{"formula": "CaF2", "sg": "Fm-3m", "case": "Cr on Ca's site", "xc": "DFT-HSE06", "remark": "this charge state isn't settled", "distance from the Cr atom to its nearest neighbour, F (charge +3) [Å]": 1.83, "displacement of the Cr atom from the lattice site (charge +3) [Å]": 0.21, "distance from the Cr atom to its nearest neighbour, F (charge +2) [Å]": 1.84, "displacement of the Cr atom from the lattice site (charge +2) [Å]": 0.26, "distance from the Cr atom to its nearest neighbour, F (charge +1) [Å]": 1.96, "displacement of the Cr atom from the lattice site (charge +1) [Å]": 0.00}
{"formula": "alpha-AlF3", "sg": "R-3c", "case": "interstitial Cr", "xc": "DFT-HSE06", "distance from the Cr atom to its nearest neighbour, F (charge +2) [Å]": 1.98, "distance from the Cr atom to its nearest neighbour, F (charge +1) [Å]": 2.17}
{"formula": "rutile MgF2", "sg": "P42/mnm", "case": "Cr on Mg's site", "xc": "DFT-r2SCAN", "remark": "this charge state isn't settled", "distance from the Cr atom to its nearest neighbour, F (charge -1) [Å]": 2.09, "displacement of the Cr atom from the lattice site (charge -1) [Å]": 0.00}